Simulation summary

Q: What does DFT-PBE give for CaBe$_{2}$CS (P3m1)?
A: The a is 3.432 Å, the c is 6.351 Å, the density is 2.619 g/cc, the average nearest-neighbor distance ⟨d$_{NN}$⟩ is 2.032 Å, the minimum first-shell distance around Ca is 2.486 Å and the distance from Ca to its farthest first-shell neighbor is 2.937 Å.

Task: estimate the DFT-PBE result for the lithium manganese antimonide Li$_{4}$MnSb$_{2}$ (I4/mcm).
Answer: computed lowest unoccupied minus highest occupied band energy on the Brillouin-zone sampling grid (can exceed the band gap, 0 if smaller than 0.1 eV) 0.00 eV

Q: What does DFT-PBEsol give for the barium lead zirconium oxide BaPbZr$_{2}$O$_{6}$ (I4mm) (uniaxial strain ∥ [100]: -0.5%)?
A: The strain energy is 0.266 meV/atom and the tension-positive uniaxial stress is -1.020 GPa.

Task: estimate the Stillinger-Weber (force field) result for the cadmium mercury zinc sulfide CdHgZn$_{2}$S$_{4}$ (Cm) ((100) biaxial strain, ε$_{∥}$ = -3%, ε$_{⊥}$ = 0).
Answer: strain energy 23.94 meV/atom and mean in-plane stress σ$_{∥}$ (positive = tensile) -5.747 GPa